According to ωB97X-D3(BJ), gaseous GeH3(SiMe3)⁺ (doublet, cation of: (trimethylsilyl)germane) has a Ge-H distance (center to ligand) of 1.525 Å, a Ge-Si distance of 2.667 Å, a H-Ge-H angle of 117 degrees and a H-Ge-Si angle of 100 degrees.
At the B3LYP-D4/C-PCM level, the transition state in the aqueous oxidation of the Ge-H bond of GeH(GeH3)2-H (a cluster model of germanium) by HO2⁻ (1 further explicit water, etchant at 1 mol/L, one-step oxidation; at this point: Ge-O forms, H-O forms, Ge-H breaks and O-O breaks) shows a Ge-H distance (bond to the leaving group) of 1.644 Å, a magnitude of the imaginary frequency of 771 cm-1, a Ge-O distance (forming bond) of 2.727 Å and an angle between the forming bond and the bond to the leaving group of 21 degrees.
According to ωB97X-D3(BJ), gaseous GeH3(SH)⁺ (doublet, cation of: (sulfanyl)germane) has a Ge-H distance (center to ligand) of 1.521 Å, a Ge-S distance of 2.362 Å, a smallest H-Ge-H angle of 116 degrees, a largest H-Ge-H angle of 118 degrees and a H-Ge-S angle of 100 degrees.
According to B3LYP-D4/C-PCM, Ge(SiH3)2(OH)-H in aqueous solution (reactant state, dash marks the bond to be attacked) has a Ge-H distance (bond to the leaving group) of 1.542 Å.
According to B3LYP-D4/C-PCM, the first transition state in the aqueous oxidation of the Ge-H bond of Ge(GeH3)(OH)2-H (a cluster model of germanium) by HO2⁻ (3 further explicit waters, etchant at 1 mol/L, multistep oxidation; at this point: Ge-O forms and H transfer) has a Ge-H distance (bond to the leaving group) of 1.539 Å, a magnitude of the imaginary frequency of 763 cm-1, a Ge-O distance (forming bond) of 2.718 Å and an angle between the forming bond and the bond to the leaving group of 76 degrees.
At the ωB97X-D3(BJ) level, gaseous GeH2(OH)2⁺ (doublet, cation of: dihydroxygermane) shows a Ge-H distance (center to ligand) of 1.511 Å, a Ge-O distance (center to ligand) of 1.832 Å, a H-Ge-H angle of 127 degrees, a smallest H-Ge-O angle of 107 degrees, a largest H-Ge-O angle of 114 degrees and a O-Ge-O angle of 74 degrees.
At the B3LYP-D4/C-PCM level, GeH3-H in aqueous solution (reactant state, dash marks the bond to be attacked) shows a Ge-H distance (bond to the leaving group) of 1.539 Å.
At the ωB97X-D3(BJ) level, gaseous GeH2(NMe3)⁺ (doublet, cation of: dihydrido(trimethylamine)germanium) shows a Ge-H distance (center to ligand) of 1.538 Å, a Ge-N distance of 1.991 Å, a H-Ge-H angle of 116 degrees and a H-Ge-N angle of 102 degrees.